The (110) face of half-Heusler BiNiZr (t_film = 11.0 Å) was studied in LDA, where its density of states within about 0.2 eV of the Fermi energy equals 0.577 states/eV per atom.
The (110) face of Cu5Mg4Zn (P4/mmm) (t_film = 6.5 Å) was studied in HSEsol (remark: doubtful), where its density of states within about 0.2 eV of the Fermi energy equals 0.268 states/eV per atom.
The (100) surface of Cu5Ge (Cmmm) (5.5 Å film) was studied in HISS (remark: doubtful), where its density of states within about 0.2 eV of the Fermi energy equals 0.361 states/eV per atom.
Within PBEsol, ZrV2Ru3 (P4/mmm) is found to have a density of states within about 0.2 eV of the Fermi energy of 0.945 states/eV per atom.